{"compound": "CuAu2Sr (11-20)", "space_group": "R-3m", "system": "11.1 Å thick film", "method": "r2SCAN+SOC", "work function Φ [eV]": 3.7}
{"compound": "Pt3B", "space_group": "P6322", "system": "O substituting for B, 1 in 6", "method": "DFT (PBEsol)", "average DOS within approximately ±0.4 eV of the Fermi level [states/eV per atom]": 0.585}
{"compound": "MoSc2O6 (001)", "space_group": "P4_2/mnm", "system": "13.9 Å thick film", "method": "r2SCAN+D3(BJ)-ATM", "specific surface energy [J m-2]": 1.6}
{"compound": "VZr6Te2", "space_group": "P-62m", "method": "DFT (PBEsol)", "average DOS within approximately ±0.4 eV of the Fermi level [states/eV per atom]": 0.884}
{"compound": "AlFeLa2O6", "space_group": "I4/m", "system": "neutral missing iron atom (v_Fe), periodic cell with 40 atoms", "method": "WC", "remark": "not the ground state", "net spin magnetisation per cell [μ_B]": 6, "maximum local spin moment [μ_B]": 1.720}
{"compound": "AlAg3", "system": "(11-20) thin film, roughly 9 Å in thickness, outermost Ag sites occupied by Mg", "method": "DFT (PBEsol)", "work function Φ [eV]": 3.3}
{"compound": "GaNiTlF6", "space_group": "P312", "method": "PET-OMat-S (machine-learned potential)", "arithmetic mean of the Voigt and Reuss shear moduli [GPa]": 15.28, "E_VRH [GPa]": 40.60, "C11 [GPa]": 78.94, "C12 [GPa]": 39.91, "C13 [GPa]": 24.34, "C33 [GPa]": 43.56}
{"compound": "CuAgCo6", "space_group": "C2/m", "method": "DFT (PBEsol)", "length of lattice vector a [Å]": 7.995, "b [Å]": 3.540, "c lattice constant [Å]": 7.155}